{"formula": "bixbyite In2O3", "case": "N–vacancy complex (N(O)–v(In)), charge +1, spin 1/2, on the In site with 6 O at a mean 2.19 Å, about C1 symmetry, nucleus: In with 5 O at 2.08 to 2.22 Å, 3.43 Å from the atom with the most spin", "xc": "DFT-HSE06", "remark": "this charge is never the stable one; the isotropic part lacks core polarization", "principal ¹¹⁵In hyperfine value (smallest in size) [MHz]": 11.7, "principal ¹¹⁵In hyperfine value (middle in size) [MHz]": 11.8, "principal ¹¹⁵In hyperfine value (largest in size) [MHz]": 15.3}